Computed values

Compound & Symmetry & System & Functional & Remark & Result \\
\hline
substrate-free HfO$_2$ film with a thickness of 8 cation layers, cut parallel to the (111) plane of the polar Pca21 crystal & - & c as the polar axis, uptake of 4 H$_2$O per surface in a 45 Å² cell & r2SCAN+rVV10 & not checked against measurements & layer-resolved ECoN, cation layer 1 from the positive (P+) polar surface 6.4; layer-resolved ECoN, cation layer 2 from the positive (P+) polar surface 6.6; layer-resolved ECoN, cation layer 3 from the positive (P+) polar surface 6.6; layer-resolved ECoN, cation layer 4 from the positive (P+) polar surface 6.6; layer-resolved ECoN, cation layer 5 from the positive (P+) polar surface 6.6; layer-resolved ECoN, cation layer 6 from the positive (P+) polar surface 6.6 \\
GaAs & - & (N$_{\mathrm{As}}$–V$_{\mathrm{As}}$) defect complex, q = -1 & r2SCAN & - & Bader charge of one As atom 3.2 Å from the defect center -0.66 e; As Bader charge (mean of 2 atoms, 3.4 Å from defect centre) -0.68 e; Bader charge of one Ga atom 3.8 Å from the defect center 0.88 e; Bader charge of one Ga atom 4.0 Å from the defect center 0.47 e; Bader charge of one Ga atom 4.2 Å from the defect center 0.65 e; Bader charge of one Ga atom 4.3 Å from the defect center 0.64 e \\
InGaZnO$_4$ with an amorphous structure & - & O atom (of a hydroxyl; neighbours Zn at 2.00 Å (which has 5 O), Zn at 2.07 Å (4 O), In at 2.16 Å (6 O); H at 0.994 Å; 0.99 Å from the defect) at interstitial H (charge +1; as a hydroxyl; nearest metals Zn at 2.3 Å, Zn at 2.4 Å, Zn at 2.5 Å, In at 2.5 Å and In at 2.7 Å), 1 eV broadening, energies calibrated against the measured ZnO peak & r2SCAN with a full core hole & such values missed their lab check; a learned potential made the glass & O K-edge absorption onset at a cross section of 0.25 Mb 533.96 eV; O K-edge XAS centroid (528–548 eV) 539.52 eV; E$_{peak}$ (O K-edge XAS, peak 1 of 2) 538.0 eV; photon energy of O K-edge absorption peak 2 of 2 539.8 eV \\
monoclinic ZrO$_2$ & - & S$_{\mathrm{O}}$ center, 3-fold Zr-coordinated O site, mean distance 2.09 Å, total magnetic moment 0 μB for q = +4 and 1 μB for q = +3 & HSE06 + one-dimensional multiphonon theory & it has rearranged away from the named sites; one charge is never the lowest (negative U); one vibration describes it poorly; other routes probably dominate; depends on where the coupling is taken; such values missed their lab check badly, and real capture can be far faster & direct MPE electron capture cross section at 300 K (initial charge +4) 1.8e-17 cm²; direct MPE electron capture cross section at 150 K (initial charge +4) 2.3e-17 cm²; direct MPE electron capture cross section at 450 K (initial charge +4) 2.9e-17 cm²; electron trapping coefficient at 300 K via direct multiphonon emission, trap charge state +4 prior to capture 1.2e-10 cm³/s; activation energy of the electron capture cross-section near 300 K, charge state +4 0.01 eV \\
interstitial H in amorphous Ga-Zn oxide (Ga:Zn = 2:1) & - & - & r2SCAN & a learned potential made the glass; the activation energy is too high, to judge by measurements & sample-to-sample standard deviation of the long-range migration barrier out of the deepest site, charge state +1 0.11 eV \\
reaction Mo((CH3)3CN)2Cl2(g) + 5 HCOOH(g) → Mo(s) + 2 CH3CN(g) + 9 HCHO(g) + 2 HCl(g) + H2O(g) & - & - & rev-vdW-DF2 & this method missed its lab check, putting depositions too far uphill & reaction energy (electronic) 12.67 eV; Gibbs free energy change at 200 °C for gaseous reactants and products each at 1 bar 5.59 eV; Gibbs free energy change at 300 °C for gaseous reactants and products each at 1 bar 4.34 eV; Gibbs free energy change at 400 °C for gaseous reactants and products each at 1 bar 3.11 eV \\
amorphous SiO2 with 4.1 OH per nm² & - & reaction O-H* + Hf(NMe2)4 → O-Hf(NMe2)3* + HNMe2 (Hf(NMe2)4 = tetrakis(dimethylamido)hafnium) at a full inhibitor layer of methanesulfonic acid (bound by MeSO3H + OH* → CH3SO3* + H2O; 3.4 per nm²), less one molecule per cell,, 1.45 nm² cell & optB88-vdW//r2SCAN+rVV10 & not checked against measurements; an unconfirmed saddle; one patch of a glass that a learned potential made; the slab has a lower form & transition-state energy referenced to the reactants at infinite separation -1.13 eV; activation energy E$_a$ referenced to the adsorbed state -0.11 eV \\
Si(100)-(2×1), with one Cl on each dimer atom & - & C atom (bonded to 3 H and C) of intact adsorbed BuNH2, coverage 0.85 per nm² & r2SCAN ΔSCF on r2SCAN+rVV10 geometries & - & C 1s binding energy (referenced to the vacuum level of the adsorbate-free surface, calibrated to one measured line) 290.44 eV \\
the reaction HCOO* → CO2* + H* on Ir(111) precovered with 13.6 F per nm² & - & 1.03 nm² cell & r2SCAN+rVV10//rev-vdW-DF2 & the same calculation in rev-vdW-DF2 missed its lab check on clean surfaces' barriers; the barrier may be too high, as the path starts above the reactants' lowest state; the saddle is mainly another motion than the bond's breaking & activation energy from the adsorbed reactant 2.33 eV; reverse reaction barrier with respect to separately adsorbed products 1.98 eV \\
vacant Al site at the Lu-terminated (100) surface of C15-phase Al$_2$Lu & - & bulk-terminated, minimum-surface-energy termination & PBEsol + transition-state theory with r2SCAN vibrations & the same calculation in r2SCAN missed its lab check on pure metals' adatoms; its lowest form is Lu vacancy plus Lu on Al's site; this ideal face wouldn't be stable in equilibrium & base-10 logarithm of the defect's surface diffusion coefficient in cm²/s along the faster of two perpendicular axes at 300 °C -13.3; log10 of the larger surface mass-transport diffusivity δD (cm³/s) of two orthogonal in-plane directions, at 100 °C for a crystal of stoichiometric composition -33.2; log10 of the larger surface mass-transport diffusivity δD (cm³/s) of two orthogonal in-plane directions, at 300 °C for a crystal of stoichiometric composition -25.1; log10 of the larger surface mass-transport diffusivity δD (cm³/s) of two orthogonal in-plane directions, at 400 °C for a crystal of stoichiometric composition -22.8 \\
gaseous Ta(SH)2⁻ & - & anion of: bis(sulfanyl)tantalum & ωB97M-V//ωB97X-D3(BJ) & a ground state's spin is unsure & spin multiplicity of the ground state 3 \\
an extra F atom in amorphous Mo2C & - & in one cell, at the most stable site, with nearby atoms Mo 2.22, Mo 2.23, Mo 2.23, Mo 2.26 Å away, without zero-point energy & RPBE on rescaled r2SCAN geometries & not checked against measurements; a most stable site has a host atom moved to another place, and a lower one may have been missed; a learned potential made the glass & solution energy E$_s$ per dissolved atom at the energetically preferred site, from F$_2$ gas -0.73 eV \\
reaction of HCl with SiH$_2$(GeH$_3$)–GeH$_3$ (model compound for SiGe) that cleaves the Si–Ge linkage in aqueous solution & - & 3 additional explicit water molecules, 1 M preassociated etchant, direct pathway without adduct formation & LC-ωPBE-D3(BJ)/SMD//B3LYP-D4 & this method missed its lab check; no saddle was found, so a constrained structure stands in for it & ΔG(TS1) vs. separated reactants (Si-Cl forms, Si-Ge breaks, 25 °C) 123.1 kJ mol⁻¹ \\
aqueous-phase [Ga(C$_2$H$_6$O$_7$P$_2$)(OH)(H$_2$O)$_3$] & - & octahedral, singlet, ligand bound by 2 phosphoryl O, protonated at alcohol O and phosphoryl O ×2; ligand, in any protonation state: 1-hydroxyethane-1,1-diphosphonate & B3LYP-D4/C-PCM with no outer waters & - & shortest bond length from Ga to the ligand's phosphoryl O 1.963 Å; longest bond length from Ga to the ligand's phosphoryl O 1.981 Å; Ga–O(hydroxo) bond length 1.901 Å; shortest gallium–water bond length 2.054 Å; maximum Ga–O(water) bond length 2.075 Å \\
hydrogen-passivated Si$_{0.5}$Ge$_{0.5}$(100)-(2×1) surface with a single H on every dimer atom & - & reaction Si-H* + PH3 → Si-PH2* + H2, A = 1.22 nm², P = 10 Pa & transition-state theory on r2SCAN+rVV10 & this method missed its lab check on sticking probabilities; one random arrangement of the alloy; with estimated vibrations & log10(r$_{net}$ / s⁻¹) per site at 150 °C, competing reactions neglected -21.0; log10(r$_{net}$ / s⁻¹) per site at 250 °C, competing reactions neglected -16.7; log10(r$_{net}$ / s⁻¹) per site at 350 °C, competing reactions neglected -13.8; log10(r$_{net}$ / s⁻¹) per site at 450 °C, competing reactions neglected -11.7 \\
TaC & Fm$\bar{3}$m & Mo solute, chemical potentials bounded by the elemental phases or spontaneous vacancy formation, competing compounds not considered & PBEsol on r2SCAN geometries & the same calculation in r2SCAN missed its lab check; this route is in doubt & Q (V_Ta mechanism, equilibrium, Ta-rich, from the most stable site) 8.41 eV; activation energy for Ta-vacancy-mediated diffusion at equilibrium under C-rich conditions, referenced to the most stable site 7.98 eV \\
an extra Cu atom in amorphous Ta2O5 & - & charge +2, mean over cells & DD-PBE0 on r2SCAN geometries & not checked against measurements; a learned potential made the glass & effective migration barrier over 10 Å, measured from the lowest site 1.63 eV \\
bare Rh(111) & - & C atom (bonded to 3 H and Al) of intact adsorbed AlMe2Cl, coverage 1.01 per nm² & PBEsol ΔSCF on r2SCAN+rVV10 geometries & not checked against measurements; partly dissociated, with a bond stretched by over 18%; at best metastable, as a reacted form is lower & C 1s binding energy plus the adsorbate-free surface's work function, minus the 1s binding energy of C bonded to 3 H and Al in gaseous AlMe2Cl -1.67 eV \\
gas-phase dissociation Rh(EtCp)(CO)2 → Rh(CO)2 + EtCp & - & - & PBE0-D3(BJ)//ωB97X-D3(BJ) & not checked against measurements & bond dissociation energy D_0 3.68 eV \\
elementary step SiCl$_3$N(CH$_3$)$_2$* + * → N(CH$_3$)$_2$* + SiCl$_3$* on tetragonal MoSi$_2$(112) with Si termination & - & - & r2SCAN+rVV10//rev-vdW-DF2 & the same calculation in rev-vdW-DF2 missed its lab check; a lower path, on which other bonds change too, may exist; only an estimate, as no saddle converged & activation energy from the adsorbed reactant 1.19 eV; TS energy vs. gas-phase reactant 0.15 eV \\
corundum (Al$_2$O$_3$) & - & (Cl$_{\mathrm{O}}$–V$_{\mathrm{O}}$) defect complex, charge 0, spin 1/2, about C1 symmetry, nucleus: Al with 5 O at 1.82 to 2.06 Å, 2.56 Å from the atom with the most spin & r2SCAN on HSE06 geometries & the isotropic part lacks core polarization & ²⁷Al Fermi contact coupling A$_{iso}$ 453 MHz; ²⁷Al anisotropic hyperfine constant b (A∥ = a + 2b) 22.8 MHz \\
gaseous Rh(NMe2)2 & - & name: bis(dimethylamido)rhodium & ωB97M-V//ωB97X-D3(BJ) & spin-contaminated & Rh 4d contribution to the orbital from which the electron is removed in vertical ionisation 51 %; Rh 5s contribution to the orbital from which the electron is removed in vertical ionisation 33 %; N 2p contribution to the orbital from which the electron is removed in vertical ionisation 11 %; RMS radius of the vertically ionized orbital 1.5 Å \\
formation of [MoCl$_3$(OH)(H$_2$O)$_2$] and H$_2$O from [MoOCl$_2$(H$_2$O)$_3$], Cl⁻ and H⁺ in aqueous solution & - & - & ωB97M-V/C-PCM//B3LYP-D4 with no outer waters and a literature proton hydration energy & not checked against measurements, and ωB97M-V/SMD's mean absolute error on binding constants is 8.1 log units & base-10 logarithm of the equilibrium constant at 25 °C -2.9 \\
bare Ru(0001) & - & reaction Si(nBu)(OH)3 → C4H11O3Si* + H* (by C-H scission; Si(nBu)(OH)3 = butyltrihydroxysilane), 1.01 nm² cell & RPBE//r2SCAN+rVV10 & r2SCAN+rVV10 missed its lab check on barriers; crowded by its periodic images & activation energy E$_a$ referenced to the adsorbed state 1.01 eV; transition-state energy referenced to the reactants at infinite separation 1.25 eV \\